Calculated properties

crystal	symmetry	system	theory	remark	magnetic moment [μB/atom]
spinel MgV₂O₄	Fd-3m	+1.6% [001] uniaxial strain, lateral dimensions fixed	MS-B86bl	not the ground state	0.6